DFT results

formula, symmetry, theory, magnetic moment per atom [Bohr magnetons per atom]
orthorhombic SrMgAl, "Imma, no. 74", r2SCAN, 0.00
cubic LiNi₂Si, "Fm-3m, no. 225", r2SCAN, 0.00